DFT results

| Crystal | System | Theory | Remark | Harmonic frequency ω [1/cm] |
|---|---|---|---|---|
| hydroxylated α-cristobalite SiO₂(101) (single silanols, 4.9 OH/nm²) | loss peak (mostly the O-H stretch of OH bonded to Si) in the infrared difference spectrum (after less before, reacting groups only, field normal to the surface, 20 cm-1 line width) of the step O-SiMe3* + SiCl4 → O-SiCl3* + SiMe3Cl (earlier: SiMe3(NMe2) binds at O-H and loses NMe2 as HNMe2), 1.6 nm² cell | r2SCAN+rVV10 | such values missed their lab check in r2SCAN+rVV10; the product may have lower forms | 3783 |